the (111) antifluorite dimagnesium silicide surface (7.3 Å thick layer) was studied in DFT-PBEsol, where its EA equals 2.79 eV.